Simulation summary

## orthorhombic perovskite yttrium orthoscandate
LAK results
calculated direct band gap: 5.259 eV

## Pb₂Sb₂S₃Po₂ in P3̄m1
rVV10 results
remark: doubtful: the gap is so narrow that the bands may be crossed or inverted
calculated direct band gap: 0.044 eV